Computed values

When Y2Fe2Si2C [C2/m] is calculated with r2SCAN, the axial strain εa (%) at a volume strain of 1% is 0.38, the Δb/b (%) per 1% ΔV/V is 0.25 and the per cent change in c-axis length for a unit-cell volume change of 1 per cent is 0.36.
We ran r2SCAN on defect chalcopyrite zinc gallium sulfide and found that its axial strain εa (%) at a volume strain of 1% is 0.37 and its per cent change in c-axis length for a unit-cell volume change of 1 per cent is 0.26.
When PdGaCrO6 [P42nm] is calculated with r2SCAN, the axial strain εa (%) at a volume strain of 1% is 0.39 and the per cent change in c-axis length for a unit-cell volume change of 1 per cent is 0.21.
We ran r2SCAN on Al8Cr4La [I4/mmm, #139] and found that its axial strain εa (%) at a volume strain of 1% is 0.31 and its per cent change in c-axis length for a unit-cell volume change of 1 per cent is 0.38.